Computed values

ordered Sn0.5Si0.5C (P63mc, No. 186)
functional: PBE
remark: without LO-TO splitting
top zone-centre optical mode: 854 cm-1

Sn2GeSi5 (Cm)
functional: MACE-MPA-0 (machine-learned potential)
bulk modulus K: 65 GPa

4H diamond (C), uniaxial strain ε = -0.8% along [0001]
functional: GW (G0W0@PBEsol)
calculated Eg: 5.72 eV
measured: unstrained C (diamond, Fd-3m): band gap 5.48 eV (CVD)

Ba3ZrTi2O9 (Amm2, No. 38), (001)-plane biaxial strain: +2%
functional: PBEsol
cell volume per atom: 13.6 Å³/atom

TiSi (Cmmm, No. 65), (001)-plane biaxial strain: -1.5%
functional: LDA
remark: without LO-TO splitting
top zone-centre optical mode: 371 cm-1

Mg4TiSnO8 (F-43m, No. 216)
functional: CHGNet 0.3.0 (machine-learned potential)
cell volume per atom: 11.3 Å³/atom

WSSe, 2D form
functional: PBE
remark: without LO-TO splitting
top zone-centre optical mode: 411 cm-1

Gd3FeO6 (Cmc21, No. 36)
functional: PBE+U
magnetization M: 0.20 Bohr magnetons per atom

ZnO, [1-100] axis strained by +1.6%, remaining dimensions unchanged
functional: PBE
strain energy per atom: 1.849 meV/atom
σ (uniaxial, tension positive): 2.976 GPa

CuNb (Pm-3m, No. 221)
functional: r2SCAN
remark: doubtful: it includes the strain energy of another functional's geometry
formation energy: 0.20 eV/atom

Sn2CdSeTe2 (P3m1, No. 156)
functional: PBE
bulk modulus K: 45 GPa

Ca2NI (R-3m, No. 166), uniaxial strain ε = -3% along [11-20]
functional: HSE06@PBE
calculated Eg (direct): 3.398 eV

ZrTaC2 (P-3m1, No. 164)
functional: PBE
cell volume per atom: 12.1 Å³/atom

GeSi2O6 (C222, No. 21), [001] axis strained by +3%, remaining dimensions unchanged
functional: rigid-ion Morse (force field)
strain energy per atom: 7.401 meV/atom
σ (uniaxial, tension positive): 5.279 GPa

PtNiAgCu5 (Pmm2, No. 25), uniaxial strain ε = -0.75% along [001]
functional: PBE
density of states N(E) averaged over approximately EF ± 0.2 eV: 0.488 states/eV per atom
strain energy per atom: 0.223 meV/atom
σ (uniaxial, tension positive): -0.555 GPa

ordered In0.75Sc0.25N (Pm, No. 6)
functional: PBEsol
mass per unit volume: 6.111 g/cc
mean nearest-neighbour (NN) spacing: 2.122 Å
length of lattice vector a: 5.625 Å
b-axis length: 3.530 Å
c: 6.096 Å
angle β between the conventional lattice vectors a and c: 90.03 deg